Computed values

r2SCAN gives the (111) face of Zr2W3Si (P4332) a surface energy of 2.60 J/m2.
r2SCAN+rVV10 gives cubic InSb(111)A with a trigonal CaMg2Sb2(0001) overlayer a work of separation of 0.879 J/m², a shortest distance across of 2.86 Å and an interface dipole of -0.340 eV.
r2SCAN+rVV10 predicts that tetragonal ScVO4(110) with a tetragonal SnO2(100) overlayer, lattice match 2 has a work of separation of 1.95 J/m², a shortest distance across of 2.01 Å and an interface dipole of 0.752 eV.
r2SCAN+rVV10 gives the NbSe2/SnSe monolayer junction a unrelaxed work of separation of 0.440 J/m², a spacing of 3.05 Å, a work function of the contact of 5.73 eV and a change of vacuum level on adding the sheet of -0.819 eV.
r2SCAN+rVV10 with HSE06 band edges gives Fm-3m ErSb(100) on Pnnm In4Se3(010) (remark: this method failed a lab check: a barrier's change between two metals on one substrate; 4f levels left out) an electron barrier of 0.152 eV and a hole barrier of 0.471 eV.
r2SCAN predicts that the Ag(La) alloy at 750 K has a free energy of segregation to grain boundaries of -0.918 eV, a segregation energy at the deepest site of -1.13 eV and a volume added per dissolved atom of 19.2 Å³.
r2SCAN+rVV10 predicts that cubic SrTiO3(110) with a cubic ZrRu(110) overlayer has a shortest distance across of 2.08 Å and an interface dipole of 0.412 eV.
r2SCAN+rVV10 with HSE06 band edges predicts that P63/mcm Mn5Ge3(10-10) on Fd-3m C(110) (remark: this method failed a lab check: a barrier's change between two metals on one substrate) has an electron barrier of 4.14 eV and a hole barrier of 1.16 eV.
r2SCAN+rVV10 gives the IrO2(110)/ZrSe2 monolayer junction a unrelaxed work of separation of 0.412 J/m², a spacing of 2.21 Å, a work function of the contact of 5.98 eV and a change of vacuum level on adding the sheet of -0.378 eV.
r2SCAN+rVV10 predicts that F-43m CdSe(100) on P-42m AgIn5Se8(001) has a work of separation of 0.676 J/m², a shortest distance across of 2.58 Å and an interface dipole of 0.706 eV.
r2SCAN+rVV10 with HSE06 band edges predicts that the Ta(111)/Sb2Te3 monolayer junction (remark: the sheet didn't stay whole; this method failed a lab check: a barrier's change between two contacts, against spectra) has an electron barrier of 0.169 eV and a hole barrier of 0.565 eV.
r2SCAN+rVV10 predicts that fcc Rh(100) with a cubic Ir(100) overlayer, lattice match 3 has a work of separation of 6.69 J/m², a shortest distance across of 2.70 Å and a contact potential of 0.549 eV.
HSE06 with r2SCAN's spin-orbit shift predicts that the PtTeS/MoTe2 vdW heterojunction (remark: unreliable, as it has next to no gap) has a calculated lower sheet's gap of 1.37 eV and a calculated upper sheet's gap of 1.23 eV.
r2SCAN gives Na2AlSi3ON5 (P31) a density of 3.15 g/cm³, an energy above competing phases of 34 meV/atom and a cohesive energy of 5.36 eV/atom.
r2SCAN+rVV10 with HSE06 band edges gives Fm-3m NaF(100) on F-43m LiZnN(100) a valence offset (film less substrate) of -5.31 eV and a conduction offset (film less substrate) of 1.62 eV.
r2SCAN gives HfTa2 (I4/mmm) a formation energy of 0.10 eV/atom.
r2SCAN+rVV10 gives monolayer antimonene on Ti3C2Cl2 a unrelaxed work of separation of 0.199 J/m², a spacing of 3.65 Å, a work function of the contact of 4.52 eV and a change of vacuum level on adding the sheet of 0.0802 eV.
r2SCAN with hybrid band edges predicts that amorphous La0.6Al0.4O1.09N0.27 on 4H-SiC (remark: a learned potential made the glass; this method failed a lab check: barrier for electrons) has an electron barrier of 0.438 eV.
r2SCAN with HSE06 band edges gives NiSi on top of InAs(110) (remark: this method failed a lab check: a barrier's change between two contacts on one III–V crystal; this method failed a lab check: a barrier's change between two nitrides or other such compounds on Si or Ge) an electron barrier of -0.475 eV and a hole barrier of 0.724 eV.
r2SCAN+rVV10 gives Fm-3m YP(100) on Fm-3m MgO(100) a shortest distance across of 2.43 Å and an interface dipole of 0.699 eV.
HSE06 + spin-orbit coupling gives ZnO/Mg0.25Cd0.25Zn0.5O on Cd0.25Zn0.75O(0001) (remark: this method failed a lab check: barrier for holes) a hole barrier from the first layer into the second of 0.117 eV.
HSE06 + spin-orbit coupling gives In0.125Ga0.875As0.4375Sb0.5625/AlAs on In0.25Al0.75As(001) an electron barrier from the first layer into the second of 0.0486 eV, a hole barrier from the first layer into the second of 1.15 eV, a calculated first layer's gap of 0.628 eV and a calculated second layer's gap of 1.82 eV.
r2SCAN+rVV10 with HSE06 band edges gives the hexagonal InN(10-10)/orthorhombic InS(101) heterojunction a valence offset (film less substrate) of -1.14 eV and a conduction offset (film less substrate) of -2.34 eV.
r2SCAN+rVV10 with HSE06 band edges gives fcc Pt(111)/cubic Y2Ti2O7(110) (remark: this method failed a lab check: a barrier's change between two metals on one substrate) an electron barrier of 1.77 eV and a hole barrier of 2.73 eV.
r2SCAN+rVV10 with HSE06 band edges gives Fm-3m SrF2(110) on I-4 ZnGa2Te4(001), fit 2 a valence offset (film less substrate) of -5.71 eV and a conduction offset (film less substrate) of 1.82 eV.
r2SCAN+rVV10 predicts that cubic ZnS(111)A with a B2 TiTc(111) overlayer, lattice match 2 has a shortest distance across of 2.35 Å and an interface dipole of 0.759 eV.
r2SCAN+rVV10 with HSE06 band edges predicts that the tetragonal LaOBr(001)/tetragonal ThOTe(001) heterojunction has a valence offset (film less substrate) of -2.23 eV and a conduction offset (film less substrate) of 2.26 eV.
r2SCAN+rVV10 gives cubic ZnS(110) with a bcc Cs(110) overlayer (remark: this method failed a lab check: work of separation) a work of separation of 0.709 J/m².
r2SCAN+rVV10 with HSE06 band edges gives cubic Fe(100)/orthorhombic SrZrO3(010) (remark: this method failed a lab check: a barrier's change between two metals on one substrate) an electron barrier of 1.80 eV and a hole barrier of 3.50 eV.
r2SCAN+rVV10 gives perovskite CaSnO3(001) with a cubic FeCo(110) overlayer a shortest distance across of 1.95 Å and an interface dipole of 1.26 eV.
r2SCAN predicts that Zr5Si3 on top of CdSe(000-1) has an interface energy of -0.692 J/m².
a dielectric-dependent hybrid + spin-orbit coupling gives β-In0.25Ga1.75O3/β-Al1.5Ga0.5O3 on β-Al0.25Ga1.75O3(010) an electron barrier from the first layer into the second of 1.72 eV, a calculated first layer's gap of 4.88 eV and a calculated second layer's gap of 6.71 eV.